We ran r2SCAN+rVV10 on wurtzite AlN with Nd on 33.3% of the cation sites (stress-free, one quasi-random Al32Nd16N48 cell, single domain) (remark: this method missed its lab check) and found that its piezoelectric coefficient d33 is 11.6 pm/V, its piezoelectric coefficient d31 is -6.1 pm/V, its piezoelectric coefficient d15 is -11.9 pm/V and its effective piezoelectric coefficient d33,f of a clamped film along c is 6.11 pm/V.

When polar orthorhombic (Pca21) HfO2 with Ce on 12.5% of the cation sites, with the dopants filling adjacent cation planes in turn, normal to the polar phase's b axis (stress-free, Hf28Ce4O64 cell, single domain, axis 1 the long one and 3 along the polarization as counted from fluorite) is calculated with r2SCAN+rVV10 (remark: not checked against measurements), the piezoelectric coefficient d33 is -3.7 pm/V, the piezoelectric coefficient d31 is -2.2 pm/V, the piezoelectric coefficient d32 is -1.2 pm/V, the piezoelectric coefficient d15 is -1.9 pm/V, the piezoelectric coefficient d24 is 7.7 pm/V and the effective piezoelectric coefficient d33,f of a clamped film along c is -4.86 pm/V.

We ran hybrid DFT (HSE06) on wurtzite Al0.67Sc0.33N with 6.25% Ca on the cation sublattice compensated by V_N on 2.08% of N sites (stress-free, one quasi-random Al29Sc16Ca3N47 cell, single domain) (remark: the same calculation in r2SCAN+rVV10 missed its lab check) and found that its piezoelectric coefficient d33 is 23.6 pm/V, its piezoelectric coefficient d31 is -8.7 pm/V, its piezoelectric coefficient d15 is -3.2 pm/V and its effective piezoelectric coefficient d33,f of a clamped film along c is 12.85 pm/V.

When layer-ordered wurtzite GaN with Sc on 50% of cation sites, filling one basal plane after the next adjacent one (stress-free, Ga24Sc24N48 cell, single domain) is calculated with r2SCAN+rVV10 (remark: this method missed its lab check), the piezoelectric coefficient d33 is 8.6 pm/V, the piezoelectric coefficient d31 is -3.6 pm/V, the piezoelectric coefficient d15 is -5.4 pm/V and the effective piezoelectric coefficient d33,f of a clamped film along c is 4.98 pm/V.

We ran DFT (LDA) on wurtzite AlN with Mg on 16.7% of the cation sites and V on 8.33% of the cation sites (stress-free, one quasi-random Al36Mg8V4N48 cell, single domain) (remark: the same calculation in r2SCAN+rVV10 missed its lab check) and found that its piezoelectric coefficient d33 is 9.3 pm/V, its piezoelectric coefficient d31 is -3.6 pm/V, its piezoelectric coefficient d15 is -3.0 pm/V and its effective piezoelectric coefficient d33,f of a clamped film along c is 6.32 pm/V.

We ran DFT-PBEsol on polar orthorhombic (Pca21) Hf0.25Zr0.75O2 with Sc on 6.25% of the cation sites and compensating vacancies on 1.56% of the O sites (stress-free, one quasi-random Zr23Hf7Sc2O63 cell, single domain, axis 1 the long one and 3 along the polarization as counted from fluorite) (remark: not checked against measurements) and found that its piezoelectric coefficient d33 is -2.0 pm/V, its piezoelectric coefficient d31 is -1.9 pm/V, its piezoelectric coefficient d32 is -2.8 pm/V, its piezoelectric coefficient d15 is -2.6 pm/V, its piezoelectric coefficient d24 is 9.3 pm/V and its effective piezoelectric coefficient d33,f of a clamped film along c is -3.53 pm/V.

We ran hybrid DFT (HSE06) on Li-P co-doped wurtzite GaN with 8.33% Li and 8.33% P on the cation sites (stress-free, one quasi-random Ga40Li4P4N48 cell, single domain) (remark: the same calculation in r2SCAN+rVV10 missed its lab check; functionals disagree widely) and found that its piezoelectric coefficient d33 is 1.7 pm/V and its effective piezoelectric coefficient d33,f of a clamped film along c is 0.99 pm/V.

When Ca-Ge co-doped wurtzite AlN with 16.7% Ca and 16.7% Ge on the cation sites (stress-free, one quasi-random Al32Ca8Ge8N48 cell, single domain) is calculated with hybrid DFT (HSE06) (remark: the same calculation in r2SCAN+rVV10 missed its lab check), the piezoelectric coefficient d33 is 5.6 pm/V, the piezoelectric coefficient d31 is -2.6 pm/V, the piezoelectric coefficient d15 is -3.9 pm/V and the effective piezoelectric coefficient d33,f of a clamped film along c is 3.81 pm/V.

We ran DFT (r2SCAN) on wurtzite-phase AlN in which 4.17% of the anions are replaced by carbon and 4.17% by oxygen (stress-free, Al48C2N44O2 cell, single domain) (remark: the same calculation in r2SCAN+rVV10 missed its lab check) and found that its piezoelectric coefficient d33 is 5.5 pm/V, its piezoelectric coefficient d31 is -2.2 pm/V, its piezoelectric coefficient d15 is -2.4 pm/V and its effective piezoelectric coefficient d33,f of a clamped film along c is 4.22 pm/V.

We ran DFT-PBEsol on Li-Hf co-doped wurtzite AlN with 4.17% Li and 8.33% Hf on the cation sites (stress-free, one quasi-random Al42Hf4Li2N48 cell, single domain) (remark: the same calculation in r2SCAN+rVV10 missed its lab check) and found that its piezoelectric coefficient d33 is 9.8 pm/V, its piezoelectric coefficient d31 is -3.9 pm/V, its piezoelectric coefficient d15 is -3.3 pm/V and its effective piezoelectric coefficient d33,f of a clamped film along c is 6.72 pm/V.

We ran hybrid DFT (HSE06) on polar orthorhombic (Pca21) ZrO2 with Si on 6.25% of the cation sites and uncompensated vacancies on 3.12% of the O sites (stress-free, one quasi-random Zr30Si2O62 cell, single domain, axis 1 the long one and 3 along the polarization as counted from fluorite) (remark: not checked against measurements) and found that its piezoelectric coefficient d33 is -2.0 pm/V, its piezoelectric coefficient d31 is -4.4 pm/V, its piezoelectric coefficient d32 is -1.3 pm/V, its piezoelectric coefficient d15 is -4.7 pm/V, its piezoelectric coefficient d24 is 7.8 pm/V and its effective piezoelectric coefficient d33,f of a clamped film along c is -3.45 pm/V.

We ran hybrid DFT (HSE06) on Y- and Nb-codoped o-ZrO2 (Pca2₁), Y at 6.25% and Nb at 6.25% of the cation sublattice (stress-free, one quasi-random Zr28Y2Nb2O64 cell, single domain, axis 1 the long one and 3 along the polarization as counted from fluorite) (remark: not checked against measurements) and found that its piezoelectric coefficient d33 is -1.7 pm/V, its piezoelectric coefficient d31 is -5.7 pm/V, its piezoelectric coefficient d32 is -2.5 pm/V, its piezoelectric coefficient d15 is -4.6 pm/V, its piezoelectric coefficient d24 is 8.2 pm/V and its effective piezoelectric coefficient d33,f of a clamped film along c is -3.91 pm/V.

When polar orthorhombic (Pca21) HfO2 with In on 12.5% of the cation sites and compensating vacancies on 3.12% of the O sites (stress-free, one quasi-random Hf28In4O62 cell, single domain, axis 1 the long one and 3 along the polarization as counted from fluorite) is calculated with DFT (LDA) (remark: not checked against measurements), the piezoelectric coefficient d33 is -2.3 pm/V, the piezoelectric coefficient d31 is -1.6 pm/V, the piezoelectric coefficient d32 is -1.3 pm/V, the piezoelectric coefficient d15 is -0.7 pm/V, the piezoelectric coefficient d24 is 7.8 pm/V and the effective piezoelectric coefficient d33,f of a clamped film along c is -3.25 pm/V.

When polar orthorhombic (space group No. 29) Hf0.5Zr0.5O2 co-substituted with Gd (6.25% of cation sites) and Ga (6.25% of cation sites) plus compensating O-site vacancies (3.12% of O sites) (stress-free, one quasi-random Hf14Zr14Gd2Ga2O62 cell, single domain, axis 1 the long one and 3 along the polarization as counted from fluorite) is calculated with DFT (r2SCAN) (remark: not checked against measurements), the piezoelectric coefficient d33 is -2.5 pm/V, the piezoelectric coefficient d31 is -2.7 pm/V, the piezoelectric coefficient d32 is -2.0 pm/V, the piezoelectric coefficient d15 is -1.4 pm/V, the piezoelectric coefficient d24 is 8.2 pm/V and the effective piezoelectric coefficient d33,f of a clamped film along c is -3.91 pm/V.

When wurtzite Al0.83Sc0.17N with 50% Ga on the cation sublattice (stress-free, one quasi-random Ga24Al16Sc8N48 cell, single domain) is calculated with r2SCAN+rVV10 (remark: this method missed its lab check), the piezoelectric coefficient d33 is 6.8 pm/V, the piezoelectric coefficient d31 is -2.9 pm/V, the piezoelectric coefficient d15 is -3.3 pm/V and the effective piezoelectric coefficient d33,f of a clamped film along c is 4.59 pm/V.

When wurtzite Ga0.75Sc0.25N with 4.17% Y on the cation sublattice (stress-free, one quasi-random Ga34Sc12Y2N48 cell, single domain) is calculated with r2SCAN+rVV10 (remark: this method missed its lab check), the piezoelectric coefficient d33 is 11.4 pm/V, the piezoelectric coefficient d31 is -4.5 pm/V, the piezoelectric coefficient d15 is -3.8 pm/V and the effective piezoelectric coefficient d33,f of a clamped film along c is 6.97 pm/V.

We ran r2SCAN+rVV10 on polar orthorhombic (Pca21) ZrO2 with Y on 18.8% of the cation sites and compensating vacancies on 4.69% of the O sites (stress-free, one quasi-random Zr26Y6O61 cell, single domain, axis 1 the long one and 3 along the polarization as counted from fluorite) (remark: not checked against measurements; the polar phase is strongly distorted; a more distorted form of the stress-free polar phase is lower) and found that its piezoelectric coefficient d33 is -0.6 pm/V, its piezoelectric coefficient d31 is 5.0 pm/V, its piezoelectric coefficient d32 is -2.0 pm/V, its piezoelectric coefficient d15 is 4.8 pm/V, its piezoelectric coefficient d24 is 13.7 pm/V and its effective piezoelectric coefficient d33,f of a clamped film along c is -0.12 pm/V.

We ran DFT (LDA) on wurtzite GaN with Y on 50% of the cation sites (stress-free, one quasi-random Ga24Y24N48 cell, single domain) (remark: the same calculation in r2SCAN+rVV10 missed its lab check) and found that its piezoelectric coefficient d33 is 42.2 pm/V, its piezoelectric coefficient d31 is -17.9 pm/V, its piezoelectric coefficient d15 is -3.6 pm/V and its effective piezoelectric coefficient d33,f of a clamped film along c is 16.43 pm/V.

We ran DFT (r2SCAN) on wurtzite AlN with oxygen substituted on 12.5% of anion sites and a compensating cation-vacancy concentration of 4.17% of cation sites (stress-free, Al46N42O6 cell, single domain) (remark: the same calculation in r2SCAN+rVV10 missed its lab check) and found that its piezoelectric coefficient d33 is 5.4 pm/V, its piezoelectric coefficient d31 is -2.5 pm/V, its piezoelectric coefficient d15 is -2.7 pm/V and its effective piezoelectric coefficient d33,f of a clamped film along c is 4.01 pm/V.

When Pca2_1 HfO2:La with 6.25% La on the cation sublattice and 1.56% compensating plus 3.12% uncompensated V_O on the O sublattice (stress-free, one quasi-random Hf30La2O61 cell, single domain, axis 1 the long one and 3 along the polarization as counted from fluorite) is calculated with hybrid DFT (HSE06) (remark: not checked against measurements), the piezoelectric coefficient d33 is -2.4 pm/V, the piezoelectric coefficient d31 is -4.0 pm/V, the piezoelectric coefficient d32 is -1.6 pm/V, the piezoelectric coefficient d15 is -3.9 pm/V, the piezoelectric coefficient d24 is 5.4 pm/V and the effective piezoelectric coefficient d33,f of a clamped film along c is -4.01 pm/V.

We ran hybrid DFT (HSE06) on wurtzite Al0.67Sc0.33N with 12.5% La on the cation sublattice (stress-free, one quasi-random Al26Sc16La6N48 cell, single domain) (remark: the same calculation in r2SCAN+rVV10 missed its lab check) and found that its piezoelectric coefficient d33 is 20.1 pm/V, its piezoelectric coefficient d31 is -8.3 pm/V, its piezoelectric coefficient d15 is -4.7 pm/V and its effective piezoelectric coefficient d33,f of a clamped film along c is 10.64 pm/V.

When Ca-Hf co-doped wurtzite GaN with 8.33% Ca and 8.33% Hf on the cation sites (stress-free, one quasi-random Ga40Ca4Hf4N48 cell, single domain) is calculated with DFT-PBEsol (remark: the same calculation in r2SCAN+rVV10 missed its lab check), the piezoelectric coefficient d33 is 5.8 pm/V, the piezoelectric coefficient d31 is -2.6 pm/V, the piezoelectric coefficient d15 is -4.1 pm/V and the effective piezoelectric coefficient d33,f of a clamped film along c is 3.90 pm/V.

When wurtzite Al0.67Sc0.33N with Zn on 8.33% of the cation sites and O on 8.33% of the anion sites (stress-free, one quasi-random Al28Sc16Zn4N44O4 cell, single domain) is calculated with hybrid DFT (HSE06) (remark: the same calculation in r2SCAN+rVV10 missed its lab check), the piezoelectric coefficient d33 is 31.2 pm/V, the piezoelectric coefficient d31 is -10.4 pm/V, the piezoelectric coefficient d15 is -2.0 pm/V and the effective piezoelectric coefficient d33,f of a clamped film along c is 16.49 pm/V.

When cation–anion codoped Pca2₁ ZrO2 (Al on 12.5% of cation sites, F on 6.25% of anion sites) (stress-free, one quasi-random Zr28Al4O60F4 cell, single domain, axis 1 the long one and 3 along the polarization as counted from fluorite) is calculated with r2SCAN+rVV10 (remark: not checked against measurements; the polar phase is strongly distorted; a more distorted form of the stress-free polar phase is lower; uncertain, as one strain is very soft), the piezoelectric coefficient d33 is -5.3 pm/V, the piezoelectric coefficient d31 is -5.7 pm/V, the piezoelectric coefficient d32 is -1.0 pm/V, the piezoelectric coefficient d15 is -12.7 pm/V and the piezoelectric coefficient d24 is 11.5 pm/V.

When In- and Ta-codoped o-ZrO2 (Pca2₁), In at 6.25% and Ta at 6.25% of the cation sublattice (stress-free, one quasi-random Zr28In2Ta2O64 cell, single domain, axis 1 the long one and 3 along the polarization as counted from fluorite) is calculated with DFT (r2SCAN) (remark: not checked against measurements), the piezoelectric coefficient d33 is -2.0 pm/V, the piezoelectric coefficient d31 is -5.7 pm/V, the piezoelectric coefficient d32 is -2.4 pm/V, the piezoelectric coefficient d15 is -4.3 pm/V, the piezoelectric coefficient d24 is 8.5 pm/V and the effective piezoelectric coefficient d33,f of a clamped film along c is -4.18 pm/V.

When Al- and Ta-codoped o-ZrO2 (Pca2₁), Al at 3.12% and Ta at 3.12% of the cation sublattice (stress-free, one quasi-random Zr30AlTaO64 cell, single domain, axis 1 the long one and 3 along the polarization as counted from fluorite) is calculated with DFT (r2SCAN) (remark: not checked against measurements), the piezoelectric coefficient d33 is -1.9 pm/V, the piezoelectric coefficient d31 is -6.0 pm/V, the piezoelectric coefficient d32 is -2.9 pm/V, the piezoelectric coefficient d15 is -5.3 pm/V, the piezoelectric coefficient d24 is 10.1 pm/V and the effective piezoelectric coefficient d33,f of a clamped film along c is -4.31 pm/V.

We ran r2SCAN+rVV10 on wurtzite BeO with 50% Mg on the cation sublattice (stress-free, one quasi-random Be24Mg24O48 cell, single domain) (remark: not checked against measurements) and found that its piezoelectric coefficient d33 is 23.9 pm/V, its piezoelectric coefficient d31 is -9.6 pm/V, its piezoelectric coefficient d15 is -2.4 pm/V and its effective piezoelectric coefficient d33,f of a clamped film along c is 11.98 pm/V.

We ran hybrid DFT (HSE06) on polar orthorhombic (Pca21) Hf0.5Zr0.5O2 with Co on 3.12% of the cation sites and compensating vacancies on 1.56% of the O sites (stress-free, one quasi-random Zr16Hf15CoO63 cell, single domain, axis 1 the long one and 3 along the polarization as counted from fluorite) (remark: not checked against measurements) and found that its piezoelectric coefficient d33 is -1.3 pm/V, its piezoelectric coefficient d31 is -4.0 pm/V, its piezoelectric coefficient d32 is -2.2 pm/V, its piezoelectric coefficient d15 is -3.9 pm/V, its piezoelectric coefficient d24 is 6.5 pm/V and its effective piezoelectric coefficient d33,f of a clamped film along c is -3.05 pm/V.

When w-Al0.67Sc0.33N:(Hf,C) with Hf substituting 2.08% of cations and C substituting 2.08% of anions (stress-free, one quasi-random Al31Sc16HfCN47 cell, single domain) is calculated with hybrid DFT (HSE06) (remark: the same calculation in r2SCAN+rVV10 missed its lab check), the piezoelectric coefficient d33 is 27.3 pm/V, the piezoelectric coefficient d31 is -9.5 pm/V, the piezoelectric coefficient d15 is -1.9 pm/V and the effective piezoelectric coefficient d33,f of a clamped film along c is 14.25 pm/V.

We ran r2SCAN+rVV10 on wurtzite ZnO with 8.33% Sr on the cation sublattice (stress-free, one quasi-random Zn44Sr4O48 cell, single domain) (remark: this method missed its lab check) and found that its piezoelectric coefficient d33 is 16.3 pm/V, its piezoelectric coefficient d31 is -7.9 pm/V, its piezoelectric coefficient d15 is -15.4 pm/V and its effective piezoelectric coefficient d33,f of a clamped film along c is 7.13 pm/V.

We ran DFT (LDA) on cation–anion codoped Pca2₁ ZrO2 (Ta on 6.25% of cation sites, N on 3.12% of anion sites) (stress-free, one quasi-random Zr30Ta2O62N2 cell, single domain, axis 1 the long one and 3 along the polarization as counted from fluorite) (remark: not checked against measurements) and found that its piezoelectric coefficient d33 is -2.9 pm/V, its piezoelectric coefficient d31 is -1.2 pm/V, its piezoelectric coefficient d32 is -2.9 pm/V, its piezoelectric coefficient d15 is -2.6 pm/V, its piezoelectric coefficient d24 is 9.4 pm/V and its effective piezoelectric coefficient d33,f of a clamped film along c is -4.38 pm/V.

When wurtzite AlN with Zr on 12.5% of the cation sites and compensating vacancies on 4.17% of the cation sites (stress-free, one quasi-random Al40Zr6N48 cell, single domain) is calculated with DFT-PBEsol (remark: the same calculation in r2SCAN+rVV10 missed its lab check), the piezoelectric coefficient d33 is 14.7 pm/V, the piezoelectric coefficient d31 is -4.9 pm/V, the piezoelectric coefficient d15 is -2.8 pm/V and the effective piezoelectric coefficient d33,f of a clamped film along c is 10.21 pm/V.